With r2SCAN meta-GGA, we obtain for CuFe₈Nb₃ (R3m, rhombohedral) a volume of 13.2 Å3/atom.

Calculations on Zn₅Gd₄Ge₆ (Cmc2₁, orthorhombic) with r2SCAN meta-GGA yield a Zn–Ge nearest-neighbor distance of 2.49 Å, a shortest Ge–Ge distance of 2.50 Å and a Gd–Ge nearest-neighbor distance of 2.91 Å.

With r2SCAN+U shifted to the HSE06 gap, we obtain for NbFeF₆ (P-1, triclinic) a long-wavelength refractive index of 1.57, an electronic contribution to the dielectric constant of 2.48, a real refractive index (589 nm) of 1.63, an optical anisotropy Δn in the long-wavelength limit of 0.044, a 589 nm birefringence of 0.072 and an optical absorption edge at 1 μm⁻¹ (direct transitions only) of 2.32 eV.

With r2SCAN meta-GGA, we obtain for AuRu₂CoLa₆ (R3, rhombohedral) an elastic stiffness constant C11 of 57.7 GPa, an elastic stiffness constant C12 of 35.1 GPa, an elastic stiffness constant C13 of 34.4 GPa, an elastic stiffness constant C33 of 69.6 GPa, an elastic stiffness constant C44 of 16.4 GPa and an elastic stiffness constant C14 of -0.5 GPa.

With r2SCAN meta-GGA, we obtain for Sc8P3NSe3 (R-3m) a (ρλ)_max (worst transport axis) of 35.3 ×10⁻¹⁶ Ω m².

With r2SCAN+U+rVV10 shifted to the HSE06 gap, we obtain for KNaMnCl4 (P21/m) a real part of the refractive index for E ∥ b at 589 nm of 1.64, a refractive index (589 nm, 7° from c) of 1.65 and a refractive index at 589 nm for light polarized almost perpendicular to the bc plane of 1.66.

With r2SCAN meta-GGA, we obtain for SnPd₄Ba₂Ge₃ (P-4m2, tetragonal) an imaginary part of the interband dielectric function at 3 eV of 5.4 and an imaginary part of the interband dielectric function at 5 eV of 7.8.

Calculations on ZrHf (Pmma, orthorhombic) with r2SCAN meta-GGA yield an unscreened Drude plasma energy of 4.06 eV, a minimum unscreened plasma energy over polarizations of 3.91 eV, a lowest plasmon energy ħω_pl of 16.68 eV, a solar absorptivity of the opaque material of 40 %, a visible transmittance T_vis at a film thickness of 10 nm of 16 % and a hyperbolic bandwidth of 0.00 eV.